Calculated properties

When HfSHBr in R3m is calculated with rVV10, the mean atomic volume is 18.1 Å³/atom.